Simulation summary

compound, symmetry, case, functional, result
Tl2MnHf2Se6, "C2/m, monoclinic", 300 K, r²SCAN+rVV10, cubic anharmonicity of the forces at classical thermal amplitudes as a percentage of the harmonic term 21; percent 4-phonon contribution to τ⁻¹ of heat-carrying phonons 14; coherence contribution to lattice thermal conductivity in percent 18
CaLaMnSnO6, "P1, triclinic", -, HSE, electronic dielectric constant 4.40; RI 2.10; double refraction 0.086; reflectance R (hν < E_g) 0.125; electronic polarizability volume 15.8 Å³ per formula unit